Simulation summary

Calculations on Pt5Cr(010) (No. 65) (17.5 Å thick layer) with HISS (remark: doubtful: it includes the strain energy of another functional's geometry) yield an E_surf of 1.92 J/m2. Calculations on Cu2Ag5(100) (No. 12) (9.5 Å thick layer) with N12 (remark: doubtful: it includes the strain energy of another functional's geometry) yield an E_surf of 1.17 J/m2. Calculations on CoFeSrSi2(100) (No. 119) (5.9 Å thick layer) with hybrid DFT (HSE06) (remark: doubtful: it includes the strain energy of another functional's geometry) yield an E_surf of 0.84 J/m2. Calculations on Cs2NH5(010) (No. 8) (4.4 Å thick layer) with DFT (PBEsol) yield an E_surf of 0.13 J/m2.